B11 ZrAg
functional: GGA-PBE
bulk resistivity × MFP, basal plane: 12.13 10⁻¹⁶ Ω m²
ρλ figure of merit for c-axis transport: 16.07 10⁻¹⁶ Ω m²

AlB2-type tantalum diboride in P6/mmm, #191
functional: GGA-PBE
bulk resistivity × MFP, basal plane: 5.937 10⁻¹⁶ Ω m²
ρλ figure of merit for c-axis transport: 5.604 10⁻¹⁶ Ω m²

γ''-NbNi₃
functional: GGA-PBE
bulk resistivity × MFP, basal plane: 11.81 10⁻¹⁶ Ω m²

1T-titanium(IV) selenide
functional: LDA
bulk resistivity × MFP, basal plane: 25.79 10⁻¹⁶ Ω m²
ρλ figure of merit for c-axis transport: 44.80 10⁻¹⁶ Ω m²

tetragonal TiCoIrAl in P4mm, #99, in the TiCoNiAl lattice
functional: GGA-PBE
bulk resistivity × MFP, basal plane: 12.40 10⁻¹⁶ Ω m²
ρλ figure of merit for c-axis transport: 51.99 10⁻¹⁶ Ω m²

TaIrCo2 in P4/mmm
functional: GGA-PBEsol
bulk resistivity × MFP, basal plane: 10.91 10⁻¹⁶ Ω m²
ρλ figure of merit for c-axis transport: 8.503 10⁻¹⁶ Ω m²

Sm-type metallic lithium
functional: GGA-PBE
bulk resistivity × MFP, basal plane: 9.513 10⁻¹⁶ Ω m²
ρλ figure of merit for c-axis transport: 9.862 10⁻¹⁶ Ω m²

hexagonal ZrVN₂ in P-6m2, #187
functional: GGA-PBE
bulk resistivity × MFP, basal plane: 12.54 10⁻¹⁶ Ω m²
ρλ figure of merit for c-axis transport: 13.21 10⁻¹⁶ Ω m²
Poisson's ratio (Voigt–Reuss–Hill average): 0.287
polycrystalline longitudinal sound velocity: 8.024 km s⁻¹
isotropic aggregate VS: 4.384 km s⁻¹
θD from the mean sound velocity: 667.6 K

TiAg in P4/nmm
functional: GGA-PBEsol
bulk resistivity × MFP, basal plane: 11.16 10⁻¹⁶ Ω m²
ρλ figure of merit for c-axis transport: 18.77 10⁻¹⁶ Ω m²

NiAs-type PtSb in P6₃/mmc, #194
functional: GGA-PBE
bulk resistivity × MFP, basal plane: 10.12 10⁻¹⁶ Ω m²
ρλ figure of merit for c-axis transport: 11.01 10⁻¹⁶ Ω m²

rhombohedral PtAgCu₂ in R3m, #160, in the NiAgCu₂ lattice
functional: GGA-PBEsol
bulk resistivity × MFP, basal plane: 7.153 10⁻¹⁶ Ω m²
ρλ figure of merit for c-axis transport: 11.33 10⁻¹⁶ Ω m²

L10 AuAg in P4/mmm, #123
functional: vdW-DF-C09
bulk resistivity × MFP, basal plane: 8.721 10⁻¹⁶ Ω m²
ρλ figure of merit for c-axis transport: 9.884 10⁻¹⁶ Ω m²
Poisson's ratio (Voigt–Reuss–Hill average): 0.385
polycrystalline longitudinal sound velocity: 3.563 km s⁻¹
isotropic aggregate VS: 1.539 km s⁻¹
θD from the mean sound velocity: 201.1 K

gamma-molybdenum monocarbide in P-6m2, #187
functional: LDA (VWN)
bulk resistivity × MFP, basal plane: 15.48 10⁻¹⁶ Ω m²
ρλ figure of merit for c-axis transport: 18.85 10⁻¹⁶ Ω m²

hexagonal molybdenum monophosphide in P-6m2, #187
functional: GGA-PBEsol
bulk resistivity × MFP, basal plane: 12.46 10⁻¹⁶ Ω m²
ρλ figure of merit for c-axis transport: 9.026 10⁻¹⁶ Ω m²

rhombohedral calcium subnitride in R-3m, #166
functional: GGA-PBEsol
bulk resistivity × MFP, basal plane: 22.04 10⁻¹⁶ Ω m²
ρλ figure of merit for c-axis transport: 247.6 10⁻¹⁶ Ω m²

LaI2 in I4/mmm
functional: PBE+D3(BJ)
bulk resistivity × MFP, basal plane: 25.98 10⁻¹⁶ Ω m²
ρλ figure of merit for c-axis transport: 329.9 10⁻¹⁶ Ω m²

alpha-titanium in P6₃/mmc, #194, under an applied pressure of 16 GPa
functional: GGA-PBE
bulk resistivity × MFP, basal plane: 11.71 10⁻¹⁶ Ω m²
ρλ figure of merit for c-axis transport: 8.458 10⁻¹⁶ Ω m²

rhombohedral NbZrC₂ in R-3m, #166
functional: GGA-PBE
bulk resistivity × MFP, basal plane: 11.62 10⁻¹⁶ Ω m²
ρλ figure of merit for c-axis transport: 9.963 10⁻¹⁶ Ω m²

tetragonal PtNiSi₂ in P4mm, #99
functional: GGA-PBEsol
bulk resistivity × MFP, basal plane: 19.30 10⁻¹⁶ Ω m²
ρλ figure of merit for c-axis transport: 13.00 10⁻¹⁶ Ω m²

hexagonal close-packed elemental sodium
functional: PW91
bulk resistivity × MFP, basal plane: 14.02 10⁻¹⁶ Ω m²
ρλ figure of merit for c-axis transport: 13.90 10⁻¹⁶ Ω m²
energy relative to bcc: -2.75 meV atom⁻¹

hexagonal TaNb₂CN₂ in P-6m2, #187
functional: GGA-PBEsol
bulk resistivity × MFP, basal plane: 10.07 10⁻¹⁶ Ω m²
ρλ figure of merit for c-axis transport: 45.74 10⁻¹⁶ Ω m²
Poisson's ratio (Voigt–Reuss–Hill average): 0.243
polycrystalline longitudinal sound velocity: 7.580 km s⁻¹
isotropic aggregate VS: 4.418 km s⁻¹
θD from the mean sound velocity: 659.2 K

rhombohedral TiMo₃ in R-3m, #166
functional: GGA-PBEsol
bulk resistivity × MFP, basal plane: 7.757 10⁻¹⁶ Ω m²
ρλ figure of merit for c-axis transport: 5.101 10⁻¹⁶ Ω m²

trigonal TiTaCN in P3m1, #156
functional: GGA-PBEsol
bulk resistivity × MFP, basal plane: 8.753 10⁻¹⁶ Ω m²
ρλ figure of merit for c-axis transport: 13.92 10⁻¹⁶ Ω m²

tetragonal TaRuCoAl in P4mm, #99
functional: GGA-PBEsol
bulk resistivity × MFP, basal plane: 9.886 10⁻¹⁶ Ω m²
ρλ figure of merit for c-axis transport: 47.20 10⁻¹⁶ Ω m²
Poisson's ratio (Voigt–Reuss–Hill average): 0.315
polycrystalline longitudinal sound velocity: 5.609 km s⁻¹
isotropic aggregate VS: 2.918 km s⁻¹
θD from the mean sound velocity: 407.0 K